AM05 run on Sr2ZrSnO6 (P4/m) finished: hole mass (harmonic mean over directions) = 1.138 m_e
LDA run on ordered Mg0.5Zn0.5Cl2 (P-4m2), -2% uniaxial strain along [110] finished: mean electron effective mass = 0.41 electron masses